{"formula": "surface reaction Al(CH3)2Cl(ads) + RuCl4(ads) → Al(CH3)2Cl2(ads) + RuCl3(ads) on Al-terminated RuAl(100)", "xc": "rev-vdW-DF2", "remark": "close to its periodic image, so may depend on the cell's size; further bonds break past the saddle", "r(Ru···Cl) of the scissile bond in the transition structure [Å]": 2.99, "Al···Cl distance in the TS geometry (bond making) [Å]": 3.58, "rigid-slab imaginary frequency at the first-order saddle point, given as a positive number [1/cm]": 105, "net atomic Bader charges summed over the adsorbate in the transition state [e]": -3.41, "ZPE correction to the forward barrier [eV]": 0.01}